Calculated properties

Within DFT (PBEsol), Ba₂Bi₂O₂Se₃ [No. 12] is found to have a theoretical E_gap of 1.3 eV.